Q: What does r2SCAN give for the (10-11) surface of zinc metasilicate ilmenite (terminated by O over Si)?
A: The out-of-plane displacement of outer oxygen atoms (positive away from the slab centre) is 0.19 angstrom.

Q: What does r2SCAN give for the (10-14) surface of NaVSe2 (sodium vanadium selenide) (R-3m) (terminated by Se over NaV)?
A: The out-of-plane displacement of outer selenium atoms (positive away from the slab centre) is 0.17 angstrom.

Task: estimate the r2SCAN result for the (10-11) surface of Sc-Pt-Zn compound Sc4Pt3Zn (R-3m) (terminated by half a layer of Zn over Sc).
Answer: out-of-plane displacement of outer zinc atoms (positive away from the slab centre) -0.04 angstrom

Task: estimate the r2SCAN+rVV10 result for the (010) surface of Ca6Se5S (C2/m) (ending in Ca2Se2 over Ca2SeS).
Answer: out-of-plane displacement of outer calcium atoms (positive away from the slab centre) -0.18 angstrom and out-of-plane displacement of outer selenium atoms (positive away from the slab centre) 0.03 angstrom

Task: estimate the r2SCAN result for the (010) surface of HfZrO (hafnium zirconium oxide) (P2_1/c) (terminated by half a layer of O over HfZr).
Answer: out-of-plane displacement of outer oxygen atoms (positive away from the slab centre) -0.16 angstrom

Q: What does r2SCAN give for the (110) surface of europium digermanide (Cmmm) (terminated by half a layer of Eu over Ge)?
A: The out-of-plane displacement of outer europium atoms (positive away from the slab centre) is -0.57 angstrom.

Q: What does r2SCAN give for the (111) surface of TiAuGa2 (P4/mmm) (ending in TiAuGa2 over TiAuGa2)?
A: The out-of-plane displacement of outer gold atoms (positive away from the slab centre) is 0.12 angstrom, the out-of-plane displacement of outer gallium atoms (positive away from the slab centre) is 0.18 angstrom and the out-of-plane displacement of outer titanium atoms (positive away from the slab centre) is -0.18 angstrom.

Task: estimate the r2SCAN result for the (110) surface of EuSi6 (europium silicide) (Cmcm) (terminated by 2 Si over Eu).
Answer: out-of-plane displacement of outer silicon atoms (positive away from the slab centre) -0.49 angstrom

Q: What does r2SCAN+rVV10 give for the (11-20) surface of HgCd4Te5 (R3m) (ending in HgCd4Te5 over HgCd4Te5)?
A: The out-of-plane displacement of outer tellurium atoms (positive away from the slab centre) is 0.24 angstrom, the out-of-plane displacement of outer cadmium atoms (positive away from the slab centre) is -0.60 angstrom and the out-of-plane displacement of outer mercury atoms (positive away from the slab centre) is -0.61 angstrom.

Task: estimate the r2SCAN result for the (21-30) surface of eta-Cu2In (P63/mmc) (ending in half a plane of Cu over CuIn).
Answer: out-of-plane displacement of outer copper atoms (positive away from the slab centre) -0.44 angstrom

Task: estimate the r2SCAN result for the (101) surface of melilite-type Be2GeO7Pr2 (terminated by Pr over 2 O).
Answer: out-of-plane displacement of outer praseodymium atoms (positive away from the slab centre) -0.17 angstrom

Task: estimate the r2SCAN result for the (100) surface of TaV2C (tantalum vanadium carbide) (Cmcm) (terminated by TaV2C over TaV2C).
Answer: out-of-plane displacement of outer tantalum atoms (positive away from the slab centre) -0.16 angstrom, out-of-plane displacement of outer carbon atoms (positive away from the slab centre) -0.17 angstrom and out-of-plane displacement of outer vanadium atoms (positive away from the slab centre) 0.03 angstrom

Q: What does r2SCAN give for the (101) surface of strontium digermanide (Pnma) (terminated by Ge over 3 Ge)?
A: The out-of-plane displacement of outer germanium atoms (positive away from the slab centre) is -0.10 angstrom.

Q: What does r2SCAN+U give for the (001) surface of BaCrF4 (barium chromium fluoride) (I4/mcm) (terminated by half a layer of Cr over 2 F)?
A: The out-of-plane displacement of outer chromium atoms (positive away from the slab centre) is -0.96 angstrom.

Q: What does r2SCAN give for the (100) surface of LiTbO2 (lithium terbium oxide) (Pnma) (terminated by O over Tb)?
A: The out-of-plane displacement of outer oxygen atoms (positive away from the slab centre) is -0.08 angstrom.

Q: What does r2SCAN give for the (102) surface of C3Cl2La3 (P2_1/c) (terminated by La over LaC2Cl)?
A: The out-of-plane displacement of outer lanthanum atoms (positive away from the slab centre) is -0.05 angstrom.

Q: What does r2SCAN give for the (201) surface of Ce-Pd-Cd compound Ce2Pd2Cd (P4/mbm) (terminated by half a layer of Cd over Ce)?
A: The out-of-plane displacement of outer cadmium atoms (positive away from the slab centre) is -0.36 angstrom.

Q: What does r2SCAN+rVV10 give for the (010) surface of ordered Hg0.75Cd0.25Se (Pmn2_1) (terminated by Hg2Se2 over HgCdSe2)?
A: The out-of-plane displacement of outer selenium atoms (positive away from the slab centre) is 0.26 angstrom and the out-of-plane displacement of outer mercury atoms (positive away from the slab centre) is -0.68 angstrom.

Task: estimate the r2SCAN result for the (110) surface of L12-ordered IrMn3 (terminated by half a layer of MnIr over 2 Mn).
Answer: out-of-plane displacement of outer manganese atoms (positive away from the slab centre) -0.06 angstrom and out-of-plane displacement of outer iridium atoms (positive away from the slab centre) -0.25 angstrom

Q: What does r2SCAN give for the (101) surface of barite (barium sulfate) (terminated by Ba over 2 O)?
A: The out-of-plane displacement of outer barium atoms (positive away from the slab centre) is -0.32 angstrom.

Q: What does r2SCAN give for the (11-24) surface of Sr2CuAgAs2 (strontium copper silver arsenide) (P-6m2) (terminated by Sr2CuAgAs2 over Sr2CuAgAs2)?
A: The out-of-plane displacement of outer strontium atoms (positive away from the slab centre) is -0.08 angstrom, the out-of-plane displacement of outer copper atoms (positive away from the slab centre) is -0.48 angstrom and the out-of-plane displacement of outer silver atoms (positive away from the slab centre) is -0.09 angstrom.

Task: estimate the r2SCAN result for the (010) surface of matteuccite (NaHSO4·H2O) (terminated by O (out of HO) over H (out of HO) and H).
Answer: out-of-plane displacement of outer oxygen atoms (positive away from the slab centre) 0.02 angstrom

Q: What does r2SCAN+rVV10 give for the (130) surface of As2GeK2 (Ibam) (terminated by K over As and As)?
A: The out-of-plane displacement of outer potassium atoms (positive away from the slab centre) is -0.06 angstrom.

Q: What does r2SCAN+U give for the (241) surface of Mg3VO4 (magnesium vanadium oxide) (Cmmm) (terminated by Mg3VO4 over Mg3VO4)?
A: The out-of-plane displacement of outer vanadium atoms (positive away from the slab centre) is 0.11 angstrom.

Task: estimate the r2SCAN+rVV10 result for the (110) surface of Ga4Sb2SeSn (I-42m) (terminated by half a layer of Ga2Sb2 over Ga2SnSe).
Answer: out-of-plane displacement of outer gallium atoms (positive away from the slab centre) -0.80 angstrom and out-of-plane displacement of outer antimony atoms (positive away from the slab centre) -0.27 angstrom

Task: estimate the r2SCAN result for the (30-1) surface of CeY3S6 (P21/m) (ending in S over 2 S).
Answer: out-of-plane displacement of outer sulfur atoms (positive away from the slab centre) -0.14 angstrom

Task: estimate the r2SCAN result for the (130) surface of Sc-Ta-Ru compound Sc2TaRu3 (Cmmm) (terminated by half a layer of Ru over Sc2Ta).
Answer: out-of-plane displacement of outer ruthenium atoms (positive away from the slab centre) -0.30 angstrom

Task: estimate the r2SCAN result for the (110) surface of Mg2Nb2O7 (magnesium niobium oxide) (C2/m) (terminated by O over O and Mg).
Answer: out-of-plane displacement of outer oxygen atoms (positive away from the slab centre) -0.03 angstrom

Task: estimate the r2SCAN result for the (001) surface of Zr3IrS (zirconium iridium sulfide) (Cmcm) (terminated by half a layer of S over Zr).
Answer: out-of-plane displacement of outer sulfur atoms (positive away from the slab centre) 0.16 angstrom

Task: estimate the r2SCAN+rVV10 result for the (10-1) surface of Ba2GeTe2Se2 (P21/m) (ending in Ba over Te).
Answer: out-of-plane displacement of outer barium atoms (positive away from the slab centre) -0.28 angstrom

Task: estimate the r2SCAN result for the (10-1) surface of Ba-Ni-Pd-Au compound Ba8NiPdAu2 (P2/m) (terminated by 2 Ba over 2 Ba and NiPdAu2).
Answer: out-of-plane displacement of outer barium atoms (positive away from the slab centre) -0.09 angstrom

Q: What does r2SCAN give for the (101) surface of Sc2ZrN (scandium zirconium nitride) (Immm) (terminated by Sc over ZrN)?
A: The out-of-plane displacement of outer scandium atoms (positive away from the slab centre) is -0.20 angstrom.